Calculated properties

Formula; System; Functional; Remark; Dissociation energy at 0 K [eV]
gas-phase dissociation HfCpCl2⁺ → HfCl2⁺ + Cp; -; ωB97M-V//ωB97X-D3(BJ); not checked against measurements; 5.48
unimolecular decomposition IF₅⁻ → F + IF₄⁻ in vacuum; -; ωB97M-V//ωB97X-D3(BJ); "not checked against measurements; unsure, as CCSD(T) disagrees"; 1.51
gas-phase dissociation HfEt(NMe2)2⁻ → HfEt(NMe2)⁻ + NMe2; -; ωB97M-V//ωB97X-D3(BJ); "not checked against measurements; more diffuse functions might bind the anion more"; 3.83
gas-phase dissociation Zr(SiCl3)Cl3⁺ (rearranged) → ZrCl3 + SiCl3⁺; -; ωB97M-V//ωB97X-D3(BJ); not checked against measurements; 1.40
gas-phase dissociation Co(SiCl3)(CO)2⁺ → Co(SiCl3)(CO)⁺ (rearranged) + CO; -; ωB97M-V//ωB97X-D3(BJ); not checked against measurements; 1.17
gas-phase dissociation GaCl2(NEt2)⁺ → GaCl2⁺ + NEt2; -; ωB97M-V//ωB97X-D3(BJ); not checked against measurements; 3.15
gas-phase dissociation ZrCl2(OiPr)⁻ → ZrCl(OiPr)⁻ + Cl; -; ωB97M-V//ωB97X-D3(BJ); not checked against measurements; 5.24
the gas-phase dissociation ZrCpMe2⁺ → ZrCpMe⁺ + CH3; -; ωB97M-V//ωB97X-D3(BJ); not checked against measurements; 2.84
gas-phase reaction BH₃(OH₂)⁻ (weakly bound complex) → BH₂(OH₂) + H⁻; -; ωB97M-V//ωB97X-D3(BJ); "not checked against measurements; the ion is at best metastable; a dipole-bound anion wouldn't show in this basis"; 3.63
dissociation of gaseous HfCl₃I⁺ into HfCl₃ and I⁺; -; ωB97M-V//ωB97X-D3(BJ); "not checked against measurements; includes a large, rough spin-orbit shift"; 4.07
gas-phase dissociation BMe2(NEt2)⁺ → BMe(NEt2)⁺ + CH3; -; ωB97M-V//ωB97X-D3(BJ); not checked against measurements; 1.49
the gas-phase dissociation TiCl3(OMe)⁺ → TiCl3⁺ + OCH3; -; ωB97M-V//ωB97X-D3(BJ); not checked against measurements; 2.28
gas-phase dissociation Rh(acac)(cod)⁺ → Rh(cod)⁺ + acac; acac: acetylacetonato, cod: 1,5-cyclooctadiene; ωB97M-V//ωB97X-D3(BJ); not checked against measurements; 3.41
gas-phase dissociation SeCl(OiPr)⁻ → Se(OiPr)⁻ + Cl; -; ωB97M-V//ωB97X-D3(BJ); not checked against measurements; 2.51
unimolecular decomposition SiCl₄⁻ → Cl + SiCl₃⁻ in vacuum; -; ωB97M-V//ωB97X-D3(BJ); not checked against measurements; 2.37
MnF⁺ → F⁺ + Mn (gas phase); -; ωB97M-V//ωB97X-D3(BJ); not checked against measurements; 13.91
the gas-phase dissociation LaCl2(OMe)⁻ → LaCl(OMe) + Cl⁻; -; ωB97M-V//ωB97X-D3(BJ); not checked against measurements; 2.74
gas-phase dissociation GaMe2(NHMe)⁻ → GaMe2⁻ + NHMe; -; ωB97M-V//ωB97X-D3(BJ); "not checked against measurements; the ion is at best metastable"; 2.34
gas-phase dissociation SiCpCl3⁺ → SiCl3 + Cp⁺; -; ωB97M-V//ωB97X-D3(BJ); not checked against measurements; 3.16
the gas-phase dissociation HfCpF⁺ → HfF + Cp⁺; -; ωB97M-V//ωB97X-D3(BJ); not checked against measurements; 6.06
gas-phase dissociation GaH(NMe2)2⁺ → Ga(NMe2)2⁺ + H; -; ωB97M-V//ωB97X-D3(BJ); not checked against measurements; 2.23
the gas-phase dissociation CF3CF=CHF⁺ → CHF=CF + CF3⁺; parent molecule: (Z)-1,2,3,3,3-pentafluoropropene; ωB97M-V//ωB97X-D3(BJ); not checked against measurements; 3.27
gas-phase dissociation C4H2⁻ → C2H⁻ + C2H; parent molecule: butadiyne; ωB97M-V//ωB97X-D3(BJ); "not checked against measurements; the ion is at best metastable"; 3.72
the gas-phase dissociation NbO(NH2)⁻ → Nb(NH2) + O⁻; -; ωB97M-V//ωB97X-D3(BJ); "not checked against measurements; a ground state's spin is unsure"; 6.73